First-principles data

- single Ru adatom on a pseudomorphic Pt bilayer on Ru(0001): transition-state theory on r²SCAN+rVV10 (remark: not checked against measurements; the adatom is metastable, as it's lower once it enters or rearranges the surface; the added element's arrangement is assumed; only a scale, as the barrier is under 3 kT) rate per path of hopping in the easiest direction (400 °C) 1.3e+11 s⁻¹
- single molybdenum adatom on Cu(100) whose surface layer is a quarter Co: transition-state theory on RPBE with PBEsol's prefactor (remark: not checked against measurements; functionals disagree on its spin; the added element's arrangement is assumed) rate per path of hopping in the easiest direction (25 °C) 6.4e-06 s⁻¹, rate per path of hopping in the easiest direction (100 °C) 0.027 s⁻¹, rate per path of hopping in the easiest direction (250 °C) 350 s⁻¹, rate per path of hopping in the easiest direction (400 °C) 68000 s⁻¹